Computed values

We ran r2SCAN molecular dynamics on a recoiling O atom in HfO2 (monoclinic baddeleyite structure, axes a < b < c, β = 99°, bonded to 4 Hf, 192-atom cell at 0 K, kicked along [1 0.07 0.37], 61° from pointing at a bonded neighbour, on a line that passes 0.9 Å from the O atom 2.8 Å ahead, one trajectory after a recoil of 27.1 eV) and found that its potential energy over the perfect crystal's (at 2.49 fs) is 1.02 eV, its potential energy over the perfect crystal's (at 3.74 fs) is 2.12 eV, its potential energy over the perfect crystal's (at 5.64 fs) is 4.37 eV, its potential energy over the perfect crystal's (at 8.29 fs) is 8.36 eV, its potential energy over the perfect crystal's (at 12.77 fs) is 12.67 eV and its potential energy over the perfect crystal's (at 19.17 fs) is 20.52 eV. When an O atom (neighbours Zn at 1.96 Å (which has 4 O), In at 2.09 Å (6 O), In at 2.17 Å (3 O), In at 2.55 Å (6 O); 4.23 Å from the defect) at an O vacancy holding one H (charge 0; as H on metal; the missing O was bonded to 2 In, 1 Ga and 1 Zn; nearest metals Ga at 2.0 Å, In at 2.1 Å, In at 2.2 Å, Zn at 2.4 Å and In at 3.4 Å) in amorphous indium gallium zinc oxide with an atomic ratio of In:Ga:Zn = 5:1:3 is calculated with HSE06 on r2SCAN geometries (remark: a learned potential made the glass; this form is never the stable one in HSE06), the net s spin on the atom (in its PAW sphere) is 0.004 electrons and the net p spin on the atom (in its PAW sphere) is 0.053 electrons. When W substituting for Ga in β-Ga$_{2}$O$_{3}$ (octahedral Ga site, +3 charge state, phonon-carrier scattering neglected, defect concentration 1×10²⁰ cm⁻³, 300 K, RTA) is calculated with PBEsol (partly with r2SCAN force constants) + T-matrix and Boltzmann transport (remark: the same calculation in r2SCAN missed its lab check on dopants that give free carriers; the defect's scattering is probably a little low; the change in the bonds probably reaches beyond the atoms calculated), the phonon frequency (below which 50% of the heat is carried) is 2.1 THz and the phonon mean free path (below which 50% of the heat is carried) is 29 nm. When an In atom (with a share of the trapped electrons; neighbours O at 2.10, 2.13, 2.15 and 2.20 Å; nearest metal Ga at 2.97 Å; 3.29 Å from the defect) at interstitial H (charge -1; as a hydroxyl; nearest metals Zn at 2.4 Å, Ga at 2.4 Å, Zn at 2.7 Å, In at 3.1 Å and In at 3.3 Å) in a-InGaZnO$_{4}$ is calculated with HSE06 ΔSCF on r2SCAN geometries (remark: not checked against measurements; a learned potential made the glass; metals trap two of the electrons, and in HSE06 such forms are almost never as stable as charge +1; includes a lasting rearrangement of the glass; without the cell's charged background, about 0.2 eV higher per unit of positive charge), the core-level In 3d binding-energy shift (relative to its element's mean in the defect-free film) is -0.31 eV.